* amorphous InGaZnO4 of low density (5.24 g/cm³), O vacancy holding one H (charge 0; as H on metal; the missing O was bonded to 2 Ga and 1 Zn; nearest metals Ga at 1.7 Å, Ga at 1.8 Å, Zn at 3.1 Å, Zn at 3.4 Å and In at 3.8 Å): HSE (remark: not checked against measurements; a learned potential made the glass) ΔE vs. the mean of the q+1 and q−1 charge states (state q never stable if ΔE > 0) 1.66 eV